Calculated properties

hydroxylated w-ZnO(0001) with a bridging OH coverage of 5.6 nm⁻², surface O atom (bonded to H and 2 Zn; accepting an H bond from O; 0.1 Å above the adsorbate-free surface's top heavy atom; one of 2 alike) beside intact adsorbed Hf(NMe2)4, surface coverage 0.92 nm⁻² by r²SCAN ΔSCF on r²SCAN+rVV10 geometries (remark: its lab check passed, but had no case like this; the slab has an unscreened polarization field; a bond of the surface opens) → final-state relaxation term in BE(O 1s) − BE(substrate O 1s) 0.91 eV